Calculated properties

PBE0-D3(BJ)//ωB97X-D3(BJ) gives the gas-phase dissociative ionization e⁻ + BMe3(thf) → BMe2(thf) + CH3⁺ + 2 e⁻ (thf: tetrahydrofuran) (remark: not checked against measurements) a 0 K thermochemical threshold energy of 14.06 eV. r2SCAN+rVV10 predicts that the reaction Y* + F* + SiCl4(g) → YCl* + SiFCl3(g) at the added Y atom (originally bonded to 6 F) on YF<sub>3</sub>(010) plus one YF<sub>3</sub> unit (1.66 nm^2 surface supercell) (remark: not checked against measurements) has a reaction energy of the ligand's uptake of -0.52 eV. PBE0-D3(BJ)/SMD//B3LYP-D4 with no outer waters gives the aqueous conversion of [V(NH2OH)(H2O)5]³⁺ (octahedral, triplet, ligand bound by 1 O on N, protonated at amine N) to [V(NH2OH)(H2O)6]³⁺ (capped trigonal prismatic, triplet, ligand bound by 1 O on N, protonated at amine N) (balanced by liquid water; ligand, in any protonation state: hydroxylamine) (remark: not checked against measurements) a standard Gibbs free energy change at 25 °C of 42.4 kJ mol⁻¹. HSE06 on r2SCAN geometries gives an In atom (bonded to 5 O and 1 H; to 4 O without the defect; 1.86 Å from the defect) at interstitial H (charge -1; as H on metal; nearest metals Ga at 1.8 Å, In at 1.9 Å, In at 3.0 Å, In at 3.6 Å and In at 3.7 Å) in amorphous In-Ga-O with In:Ga = 1:1 (remark: such values missed their lab check, which had only other elements; a learned potential made the glass; usually not the lowest form at this charge; includes a lasting rearrangement of the glass) a ¹¹⁵In nuclear quadrupole coupling constant (C_Q) of 321 MHz. TASK on r2SCAN geometries gives ZnO (P63mc) at a doping level of 1.2×10²¹ cm⁻³ (2.78% substitution of Zn by P) (periodic neutral dopants, r2SCAN lattice of the undoped material, dopant site symmetry m, SOC not included) (remark: not checked against measurements; another form is close in energy, and other methods may prefer it) a Fermi energy above the conduction band edge for jellium doping of the pure host to the same electron density of 1.150 eV. one-shot HSE06 on r2SCAN+rVV10 orbitals and geometries gives an unsupported 10-cation-layer (111) slab cleaved from ferroelectric o-HfO<sub>2</sub> (Pca21) (polar axis [001], positive face: F⁻ added, negative face: O → F, 1 each per 45 Å²) (remark: not checked against measurements; the k-mesh can miss a band edge) a bulk-referenced electron affinity (positive polarization face) of 2.63 eV and a depth of the bulk conduction band minimum below the vacuum level of the negative polar face of 1.64 eV. r2SCAN with half a core hole predicts that an O atom (neighbours Ga at 1.88 Å (which has 4 O), Zn at 2.07 Å (4 O), In at 2.10 Å (4 O), Zn at 2.49 Å (5 O); 2.48 Å from the defect) at an O vacancy (charge +2; the missing O was bonded to 1 In, 1 Ga and 2 Zn; nearest metals In at 2.2 Å, Zn at 2.3 Å, Ga at 2.5 Å, Zn at 2.6 Å and In at 3.6 Å) in amorphous phase of In-Ga-Zn-O with 3:2:1 cation stoichiometry (remark: such values missed their lab check; a learned potential made the glass; includes a lasting rearrangement of the glass) has an O K-edge XAS onset shift vs. the same atom in the defect-free structure of -0.49 eV and an O K-edge absorption centroid shift relative to the same atom without the defect of -0.46 eV. rev-vdW-DF2 predicts that SiH2CH3 adsorbed on Si-terminated MnP-type RhSi(011) (axes b < a < c) precovered with 12.6 Si per nm² (1.58 nm² cell) (remark: the search may have missed a lower arrangement of the layer) has a shortest bond from adsorbate Si to surface Si of 2.36 Å, a C–H bond distance in the adsorbate of 1.10 Å, a C–Si bond distance in the adsorbate of 1.88 Å and a Si–H bond distance in the adsorbate of 1.50 Å. binary-encounter-Bethe (BEB) theory on G0W0 levels//ωB97X-D3(BJ) predicts that gaseous NbO(NH2)2 (name: diamidooxoniobium) (remark: not checked against measurements) has an electron-impact total ionization cross section (TICS) at 50 eV of 11.8 Å², an electron-impact total ionization cross section (TICS) at 70 eV of 12.6 Å², an electron-impact total ionization cross section (TICS) at 100 eV of 12.4 Å², an electron-impact total ionization cross section (TICS) at 200 eV of 10.0 Å², an electron-impact total ionization cross section (TICS) at 500 eV of 6.02 Å² and an electron-impact total ionization cross section (TICS) at 1000 eV of 3.68 Å². r2SCAN ΔSCF on r2SCAN+rVV10 geometries gives an N atom (in H3N2; bonded to H and N, and to 2 Zn of the surface) of the adsorbed product of the step OH* + N2H4 → NHNH2* + H2O on (0001) face of wurtzite-structure ZnO after hydroxylation, carrying 5.6 OH bridges per nm² (at a coverage of 0.92/nm²) (remark: the slab has an unscreened polarization field; the slab's own field lowers the top's lines by roughly 0.2 eV against the substrate's; the product may have lower forms) a BE(N 1s) relative to E<sub>vac</sub> of the surface prior to adsorption (single-line experimental calibration) of 402.11 eV. r2SCAN+rVV10 on r2SCAN geometries gives the recoil ejection of O from the surface of clean Al(111) surface after addition of 10.9 O/nm² (O sitting 0.02 Å below the top atom, 3-fold coordinated to substrate Al, kicked straight out along the normal, lateral cell area 0.83 nm², 0 K) (remark: the same calculation in r2SCAN missed its lab check on differences between elements' cohesive energies) a neutral O removal energy at frozen geometry of 8.53 eV. r2SCAN with a full core hole gives an O atom (neighbours Ga at 1.91 Å (which has 4 O), Zn at 1.94 Å (4 O), Zn at 1.99 Å (3 O), Zn at 2.13 Å (4 O); 2.28 Å from the defect) at an O vacancy (charge +2; the missing O was bonded to 1 Ga and 3 Zn; nearest metals Zn at 2.2 Å, Zn at 2.3 Å, Zn at 2.3 Å, Ga at 2.7 Å and Zn at 3.2 Å) in amorphous In-Ga-Zn oxide (In:Ga:Zn = 1:1:2) (1 eV broadening, energy scale calibrated to ZnO's measured peak) (remark: such values missed their lab check; a learned potential made the glass) an onset energy of the oxygen K-edge NEXAFS spectrum at the 0.25 Mb level of 532.22 eV, a normalized first moment of the O K-edge XAS spectrum over 528–548 eV of 538.59 eV, an E<sub>peak</sub> (O K-edge XAS, peak 1 of 2) of 535.5 eV and a photon energy of O K-edge absorption peak 2 of 2 of 542.3 eV. HISS + one-dimensional multiphonon theory with HSE06 coupling gives Si on the C site in 3C-silicon carbide (M<sub>tot</sub> = 1 μ_B at q = +1, M<sub>tot</sub> = 0 μ_B at q = 0) (remark: other routes probably dominate; such values missed their lab check badly, and real capture can be far faster) a direct non-radiative multiphonon capture cross-section for electrons at room temperature, defect initially in charge state +1 of 4.2e-24 cm². ωB97M-V/C-PCM//B3LYP-D4 with no outer waters and a literature proton hydration energy predicts that the reaction [Zr(C<sub>2</sub>O<sub>4</sub>)<sub>2</sub>(H<sub>2</sub>O)<sub>4</sub>](aq) ⇌ [Zr(C<sub>2</sub>O<sub>4</sub>)<sub>2</sub>(OH)(H<sub>2</sub>O)<sub>3</sub>]⁻(aq) + H⁺(aq) (ligand, in any protonation state: oxalate) (remark: the same calculation in ωB97M-V/SMD missed its lab check) has a negative base-10 logarithm of the acid dissociation constant at 25 °C of -3.6. r²SCAN gives a H interstitial defect in cuprite (copper(I) oxide) (charge +1, Cs symmetry, local vibrational mode: the 4th highest of 6 found about its light atoms, mostly of atoms other than the defect's H, in a phonon gap) (remark: the structure may be metastable in r2SCAN) a mode kinetic energy fraction on O at 0.98 Å from the defect's H of 0.65, a modal KE fraction (nearby O, higher value of 2) of 0.10, a fractional contribution of a nearby oxygen atom to the kinetic energy of the mode (lesser of 2 such contributions) of 0.08, a fraction of the mode's kinetic energy localized on the defect's H atom of 0.04 and a squared amplitude of the normalized mass-weighted eigenvector on a Cu atom close to the defect of 0.02. RPBE on r2SCAN geometries gives Ga substituting for Al in Ni-Al compound Ni<sub>2</sub>Al<sub>3</sub> (P-3m1, #164) (lowest-energy inequivalent site, rich limits bounded by the elemental phases or spontaneous vacancy formation, competing compounds not considered) (remark: not checked against measurements) a solution energy of Ga under Ni-rich conditions, relative to bulk Ga of -0.68 eV and a solution energy of Ga under Al-rich conditions, relative to bulk Ga of 0.32 eV. RPBE//r2SCAN+rVV10 predicts that the ligand transfer F* + GaCl3 → Cl* + GaFCl2, which hands Cl to a top Al atom (originally bonded to 2 O and 2 F) on fluorinated α-phase Al<sub>2</sub>O<sub>3</sub>(0001) with 10.2 F per square nanometre (1.37 nm^2 surface supercell) (remark: not checked against measurements; the starting site has a lower form) has a ΔE<sub>ads</sub> before reaction (negative if bound) of -0.14 eV, a ΔE (separated reactants → separated products) of 0.59 eV, a reaction energy before product desorption, relative to the separated reactants of 0.45 eV and a ΔE<sub>des</sub> of the gaseous product of 0.14 eV. LAK on r2SCAN geometries predicts that an O atom (bonded to 2 In and 2 Zn; 3.23 Å from the defect) at interstitial H (charge +1; as a hydroxyl; nearest metals In at 2.4 Å, In at 2.4 Å, Ga at 2.4 Å, Zn at 2.6 Å and Zn at 3.2 Å) in amorphous phase of In-Ga-Zn-O with 3:1:2 cation stoichiometry (remark: such values missed their lab check; a learned potential made the glass) has a nuclear quadrupole coupling constant C_Q of ¹⁷O of -2.15 MHz. rev-vdW-DF2 gives Co(CH<sub>2</sub>CHCH<sub>2</sub>)(CO)<sub>3</sub>* → Co(CH<sub>2</sub>CHCH)(CO)<sub>3</sub>* + H* on Co-precovered Co/Si-terminated CoSi(100) (20.5 Co/nm²) (cell cross-section 1.56 nm^2) (remark: this method missed its lab check on clean surfaces' barriers; an adsorbed state may be short-lived; it may split as it lands; DFT didn't follow the whole path) an activation energy from the adsorbed reactant of 0.90 eV. LAK on r2SCAN geometries predicts that the P6₃mc phase of ZnO with 1.39% of its zinc atoms replaced by beryllium (5.9×10²⁰ cm⁻³) (periodic neutral impurities, r2SCAN lattice of the undoped host, spin-orbit coupling neglected) (remark: not checked against measurements) has an impurity potential seen by electrons 0.54 eV from E<sub>C</sub> at a crystal momentum transfer of 0.40 Å⁻¹ (rms matrix element × V<sub>cell</sub>) of 47 eV Å³. r2SCAN molecular dynamics predicts that the recoil ejection of Si(OH) from the surface of Si<sub>0.5</sub>Ge<sub>0.5</sub>(100) surface whose Si–Ge dimers bear OH at Si and H at Ge, zigzagging across the row (kick along the outward normal to the group Si(OH) as a whole, which has 2 Si-Ge and 1 Si-Si bonds to the surface and whose Si lies 2.13 Å below the highest atom, 1.22 nm² cell at 0 K, one trajectory after a recoil of 8.098 eV) has a max. displacement in the slab as the Si(OH) group gets clear of 1.28 Å. GGA-PBEsol gives a 2-atom Ru cluster on bare C54-TiSi2(001) (lowest form found, including any reaction with the surface) (remark: the same calculation in r2SCAN+rVV10 missed its lab check; may include a change of the surface itself; it reacts with the surface, and a lower structure may well be missing; the thin slab distorts; the surface is metastable, as it has a lower form) an E<sub>b</sub> = [n E<sub>adatom</sub>/slab − E<sub>cluster</sub>/slab − (n − 1) E<sub>slab</sub>]/n of 0.46 eV. PBEsol on r2SCAN geometries gives Si substituting for Mo in MoP (molybdenum phosphide) (P-6m2, #187) (remark: not checked against measurements) a solution energy of Si relative to bulk Si and bulk Mo of 3.76 eV. PBEsol ΔSCF on r2SCAN+rVV10 geometries gives an O atom (bonded to H and C, and to Si of the surface) of intact adsorbed MeOH on pristine β-Si<sub>3</sub>N<sub>4</sub>(10-10) (at a coverage of 0.76/nm²) (remark: not checked against measurements) a shift in oxygen 1s binding energy from that of oxygen bonded to hydrogen and carbon in methanol vapour of 3.00 eV.